HISS predicts that orthorhombic cesium tetraiodocadmate (space group No. 20) has a computed HISS band gap of 4.46 eV and a computed HISS minimum direct gap minus fundamental gap of 0.00 eV.

HISS predicts that orthorhombic antimony oxysulfide (space group No. 56) has a computed HISS band gap of 2.62 eV and a computed HISS minimum direct gap minus fundamental gap of 0.29 eV.